At the r2SCAN level, tetragonal CaMg₄Pt₂ (space group P4₂/mnm) shows a nearest neighbours (Mg–Pt) of 2.69 Å and a nearest neighbours (Ca–Pt) of 3.09 Å.

According to r2SCAN, orthorhombic V₁₂Rh₃Pt (space group Pmmm) has a nearest neighbours (V–V) of 2.36 Å, a nearest neighbours (V–Rh) of 2.65 Å and a nearest neighbours (V–Pt) of 2.66 Å.

At the r2SCAN level, monoclinic CaZn₂(AsO₄)₂·4H₂O (space group Pc) shows a nearest neighbours (H–O) of 0.97 Å, a nearest neighbours (As–O) of 1.67 Å, a nearest neighbours (Zn–O) of 1.90 Å and a nearest neighbours (Ca–O) of 2.32 Å.

At the r2SCAN level, HoIr2Si2 (space group I4/mmm) shows a nearest neighbours (Ir–Si) of 2.39 Å and a nearest neighbours (Ho–Si) of 3.11 Å.

According to r2SCAN, YCu2Ga3 (space group P6/mmm) has a nearest neighbours (Cu–Ga) of 2.52 Å and a nearest neighbours (Y–Cu) of 3.04 Å.

According to r2SCAN, AgTeO4 (space group C2/c) has a nearest neighbours (Te–O) of 1.87 Å and a nearest neighbours (Ag–O) of 2.06 Å.

According to r2SCAN, trigonal Sr₃YTi₂O₉ (space group P3̄m1) has a nearest neighbours (Ti–O) of 1.88 Å, a nearest neighbours (Y–O) of 2.19 Å and a nearest neighbours (Sr–O) of 2.69 Å.

According to r2SCAN, tetragonal MoMn₂Ni₉ (space group P4/mmm) has a nearest neighbours (Mn–Ni) of 2.49 Å, a nearest neighbours (Mo–Ni) of 2.52 Å and a nearest neighbours (Ni–Ni) of 2.52 Å.

According to r2SCAN, tetragonal ZrZn₂Si (space group P4/mmm) has a nearest neighbours (Zn–Zn) of 2.76 Å and a nearest neighbours (Zr–Si) of 2.76 Å.

At the r2SCAN level, K2CdNpO6 (space group Fm-3m) shows a nearest neighbours (Np–O) of 1.98 Å, a nearest neighbours (Cd–O) of 2.24 Å and a nearest neighbours (K–O) of 2.99 Å.

According to r2SCAN, tetragonal Ta₃W₄ (space group I4/mmm) has a nearest neighbours (W–W) of 2.74 Å and a nearest neighbours (Ta–W) of 2.80 Å.

According to r2SCAN, orthorhombic Ba₆Ag₅Zn (space group Cmmm) has a nearest neighbours (Ba–Ag) of 3.49 Å and a nearest neighbours (Ba–Zn) of 3.51 Å.

At the r2SCAN level, Am2O2(SO4) (space group C2/c) shows a nearest neighbours (S–O) of 1.47 Å and a nearest neighbours (Am–O) of 2.33 Å.

According to r2SCAN+rVV10, rhombohedral CsK₄CuSb₂ (space group R3̄m) has a nearest neighbours (Cu–Sb) of 2.47 Å, a nearest neighbours (K–Sb) of 3.53 Å, a nearest neighbours (K–Cu) of 3.54 Å and a nearest neighbours (Cs–K) of 3.73 Å.

According to r2SCAN, Rb2SrAs2O6 (space group C2/m) has a nearest neighbours (As–O) of 1.68 Å, a nearest neighbours (Sr–O) of 2.48 Å and a nearest neighbours (Rb–O) of 2.99 Å.

According to r2SCAN, orthorhombic Y₃Cu₄Ge₄ (space group Immm) has a nearest neighbours (Cu–Ge) of 2.32 Å, a nearest neighbours (Y–Ge) of 3.05 Å and a nearest neighbours (Y–Cu) of 3.08 Å.